DFT results

formula & space group & case & method & result \\
\hline
ScHfTe$_{3}$ & R-3 & - & DFT (r2SCAN) & current spin polarisation (positive for majority spin) 0.00 %; ω$_{p}$,min over all directions 1.65 eV; intraband plasma frequency maximised over crystal directions 2.23 eV; ρ$_{0λ}$ 39.8 10⁻¹⁶ Ω m²; product of bulk resistivity and mean free path along the most favourable axis 34.1 10⁻¹⁶ Ω m²; product of bulk resistivity and mean free path along the least favourable axis 59.7 10⁻¹⁶ Ω m² \\
BeI2 & I41/acd & - & HSE06+D3 & calculated band-gap energy 4.70 eV \\
OsTeSe & P213 & element: Te & r2SCAN+rVV10, harmonic & one-dimensional root-mean-square displacement of tellurium at 298 K from dispersion-corrected r2SCAN 0.054 Å \\
MgAlF$_{5}$ & Immm & - & DFT (r2SCAN) & V/N 11.3 Å3/atom \\